First-principles data

| formula | case | functional | core-level Ru 3d5/2 binding energy (from the Fermi level, calibrated to one measured line) [eV] | core-level Ru 3d5/2 binding-energy shift (relative to the substrate's own line) [eV] | initial-state part of the Ru 3d5/2 shift (relative to the substrate's own line) [eV] | final-state (screening) part of the Ru 3d5/2 shift (relative to the substrate's own line) [eV] |
|---|---|---|---|---|---|---|
| Ru(0001)-p(2×2)-O (θ = 1/4, hcp sites) | surface Ru atom (bonded to O and 9 Ru, and to N of the adsorbate; 1.0 Å below the adsorbate-free surface's top heavy atom) beside intact adsorbed NH2, coverage 0.99 per nm² | r²SCAN ΔSCF on r²SCAN+rVV10 geometries | 280.19 | 0.19 | 0.24 | -0.05 |